Simulation summary

rock-salt aluminum nitride, uniaxial strain ∥ [001]: +0.75% / r2SCAN / hole eff. mass (directional harmonic avg.): 0.656 m_e / E_strain: 0.512 meV/atom / longitudinal stress in uniaxial tension (+) or compression (−): 2.710 GPa
V2Ti2CN3 (space group Cmmm), uniaxial strain ∥ [001]: +3.6% / PET-OMat-S (machine-learned potential) / cell volume per atom: 9.5 Å3/atom
ordered ZrS0.5Se1.25Te0.25 (space group P3m1) / r2SCAN+D3(BJ) / formation energy: -1.58 eV atom⁻¹
Hg5MgSeTe5 (space group P3m1) / PET-OMat-S (machine-learned potential) (remark: without LO-TO splitting) / highest-frequency Γ mode without LO–TO splitting: 235 cm^-1
FeMn2Ca3O9 (space group P3m1) / PBEsol+DMFT / highest long-lived on-site d-electron moment in the paramagnetic (PM) phase: 3.463 μB / instantaneous d-shell moment (maximum over sites): 3.653 μB
Sc6AsN5 (space group P31m) / LDA (remark: doubtful: it relaxed to a cell whose proportions differ from the given one's by over 8%) / formation energy: -2.03 eV atom⁻¹
ScTaO4 (space group Cmmm) / B3LYP / theoretical Eg (direct): 4.133 eV
SnTi3O8 (space group P2), uniaxial strain ∥ [100]: +1.5%, transverse dimensions constant / r2SCAN / hole eff. mass (directional harmonic avg.): 2.346 m_e / E_strain: 2.268 meV/atom / longitudinal stress in uniaxial tension (+) or compression (−): 4.887 GPa
In6Te2S (space group C2/m) / mBEEF (remark: doubtful: it includes the strain energy of another functional's geometry) / formation energy: -0.22 eV atom⁻¹
Lu2ZnPtO6 (space group C2/m) / HSE06 (remark: doubtful: two programs disagree under PBEsol) / electron effective mass: 1.51 m_e
Pt9AuSn2 (space group P4/mmm), +3% biaxial strain in the (001) plane, other dimensions held / PBEsol / theoretical band-gap energy: 0.00 eV
SrRuTeO6 (space group P312) / PBEsol+DMFT / highest long-lived on-site d-electron moment in the paramagnetic (PM) phase: 1.726 μB / instantaneous d-shell moment (maximum over sites): 2.076 μB